Simulation summary

## HgZnSe2 (space group Pmn21)
r²SCAN+rVV10 results
average Bader charge of Hg: 0.44 e
average Bader charge of Zn: 0.84 e
average Bader charge of Se: -0.64 e

## UPdCu4 intermetallic (space group F-43m, No. 216)
r2SCAN meta-GGA results
average Bader charge of U: 1.47 e
average Bader charge of Pd: -0.63 e
average Bader charge of Cu: -0.21 e

## La2Mg4RuIr intermetallic (space group Amm2, No. 38)
r2SCAN meta-GGA results
average Bader charge of La: 1.13 e
average Bader charge of Mg: 1.09 e
average Bader charge of Ru: -3.19 e
average Bader charge of Ir: -3.44 e

## Rh5Ir6Cu intermetallic (space group Immm, No. 71)
r2SCAN meta-GGA results
average Bader charge of Rh: 0.11 e
average Bader charge of Ir: -0.15 e
average Bader charge of Cu: 0.36 e